First-principles data

We ran r2SCAN+D3(BJ) on HgTeSe$_{2}$ (C2/m) and found that its theoretical direct band gap is 0.837 eV.